Computed values

At the the study of adsorption in HSE06+D4 (starting from r2SCAN's structures) level, the (130) surface of orthorhombic N2 Ti4 Zn1 in Cmcm, orthorhombic shows an adsorption energy ΔE_Cl calculated with HSE06+D4 of -2.82 eV. At the the study of adsorption in HSE06+D4 (starting from r2SCAN's structures) level, the (112) surface of tetragonal Ga1 Hf1 Rh2 in I4/mmm, tetragonal shows an adsorption energy ΔE_Cl calculated with HSE06+D4 of -1.97 eV, a CO adsorption energy (HSE06+D4) of -1.76 eV and a HSE06-D4 adsorption energy of Cl relative to that of CO of -0.21 eV.